AlPd$_4$Ti$_3$ in Pmma, No. 51, neutral Vac$_\text{Ti}$ center (site 3 of 3), 32-atom simulation cell by AM05 => DOS within ~0.4 eV of E$_F$ 1.030 states/eV per atom, spin polarisation in the vicinity of the Fermi level 5.54 %, total spin moment per cell 3.717 μB, maximum local spin moment 0.526 μB
Al$_3$P$_2$Sb in P$\bar{4}$m2, No. 115, As$_\text{P}$ center (site 1 of 2), substitution level 1/16 by GGA-PBEsol => computed width of the largest electronic gap close to E$_F$ 0.544 eV, computed energy separation between the highest filled and lowest empty states 0.544 eV
cryolite-type sodium hexafluoroscandate, (001)-oriented surface, 4.1 Å film by r²SCAN => electron affinity (EA) 0.8 eV
SnIn$_2$Rh$_2$ in P4/mbm, No. 127, (100)-oriented surface, 10.6 Å thick layer by r²SCAN+SOC => electron work function 4.5 eV
wurtzite MgTe in P63mc, Be substituting for Mg, 12.5% Be by DD-RSH-CAM => computed width of the largest electronic gap close to E$_F$ 3.529 eV, computed energy separation between the highest filled and lowest empty states 3.529 eV; vs measured: undoped MgTe (β, wurtzite, P63mc): band gap 3.49 eV (direct)
MgPb2Sn2Se5 in Imm2, neutral Se-on-Pb antisite (site 2 of 2), 30-atom cell, from the pure elements by r²SCAN => defect formation energy 2.1 eV
CrTaN in P31m, No. 157, O$_\text{N}$ center (site 2 of 2), substitution level 1/9 by BEEF-vdW => substitution energy E$_{sub}$ -0.5 eV
NbVFe2 in P4/mmm, (110) surface, 5.9 Å film by r²SCAN (remark: doubtful: it includes the strain energy of another functional's geometry) => specific surface energy 2.3 J/m²